SnZnO2 (Pm, No. 6) was studied in r²SCAN, where its shortest distance between two atoms equals 1.906 Å. CsAgBiCl6 (C2, No. 5) was studied in r²SCAN, where its shortest distance between two atoms equals 2.470 Å. Within HSE06, AgPbAsS3 (P21/c) is found to have a shortest distance between two atoms of 2.252 Å. Within GGA-PBEsol, LaHS2 (P21/m) is found to have a shortest distance between two atoms of 1.356 Å. Zr3C2O (C2/m, No. 12) was studied in r²SCAN, where its shortest distance between two atoms equals 2.276 Å. FrRbO4 (C2/m, No. 12) was studied in r²SCAN, where its shortest distance between two atoms equals 1.331 Å. Hf2ZnSi (P21/m, No. 11) was studied in r²SCAN, where its shortest distance between two atoms equals 2.420 Å. Cu2HgSiSSe3 (Cm, No. 8) was studied in HSE06, where its shortest distance between two atoms equals 2.147 Å. TaNi6Cu5 (P2/m, No. 10) was studied in r²SCAN, where its shortest distance between two atoms equals 2.454 Å. Au2Ga5 (C2/c, No. 15) was studied in GGA-PBEsol, where its shortest distance between two atoms equals 2.556 Å. Sc2Zr2O7 (C2/m) was studied in HSE06, where its shortest distance between two atoms equals 1.912 Å. W3Al8 (C2/m, No. 12) was studied in r²SCAN, where its shortest distance between two atoms equals 2.562 Å.